First-principles data

Formula & Case & Theory & Remark & Harmonic wavenumber [cm-1] & Harmonic wavenumber with D in place of H [cm-1] \\
\hline
amorphous InGaZnO4 slab bearing 6.9 OH per square nanometer of surface & band of the bend of OH bonded to Al and In (mixed with the bend of OH bonded to two Zn; the lower in wavenumber of 2 such; one mode per cell) at the reacting site before the step O-AlCl2* + H2O → O-AlCl(OH)* + HCl (earlier: AlCl3 monomer binds at O-H and loses Cl as HCl), computational cell 1.2 nm² in area & r2SCAN+rVV10 & such values missed their lab check in r2SCAN+rVV10; one small patch, and a learned potential made the glass & 888 & 639 \\